Within r2SCAN, B2 ZnCu is found to have a permittivity at 633 nm (ε1) of -15 and a permittivity at 633 nm (ε2) of 1.3.